cubic MgHfZn2 (space group No. 225), using the MgTiZn2 cell parameters
functional: TPSS
density of states within about 0.2 eV of the Fermi energy: 0.256 states/eV per atom
mean Fermi speed: 6.261 10⁵ m/s

rhombohedral SrCaC2O6 (space group No. 148)
functional: DFT-HSE06
remark: doubtful: the cell and its end members may not have kept one structure
energy relative to the composition-weighted average of CaCO3 and SrCO3 in their R-3c forms: -2.862 meV/atom

cubic KLi2P (space group No. 225)
functional: DFT-PBEsol
remark: doubtful
CBM effective mass: 0.57 mₑ

HgGa2S2Se2 (space group C2)
functional: mTASK
computed energy band gap: 2.40 eV

monoclinic NaBaBO3 (space group No. 12)
functional: RPA@r²SCAN
formation energy per atom: -2.79 eV atom⁻¹

Be3HgS3Se (space group R3m)
functional: DFT-PBEsol
bulk modulus K: 78 GPa

cubic RbKNaAs (space group No. 216)
functional: MACE-MPA-0 (machine-learned potential)
bulk modulus K: 19 GPa

Hf2CuB2 (space group Cmmm)
functional: DFT-PBEsol
cell volume per atom: 12.4 Å^3/atom

VTaRh6 (space group P4/mmm)
functional: optB86b-vdW
cell volume per atom: 14.0 Å^3/atom

Heusler TiPd2Sn (space group Fm-3m)
functional: DFT-HSE06
density of states within about 0.2 eV of the Fermi energy: 0.388 states/eV per atom
mean Fermi speed: 5.989 10⁵ m/s

cubic ZrS2 (space group No. 227)
functional: PET-OMAD-S (machine-learned potential)
longitudinal sound velocity vl (polycrystalline): 4.583 km s⁻¹
speed of sound (shear waves, polycrystal): 2.701 km s⁻¹
Debye temperature (elastic): 315.3 K

HgSnS2 (space group R-3m)
functional: r²SCAN+rVV10+SOC
cell volume per atom: 22.1 Å^3/atom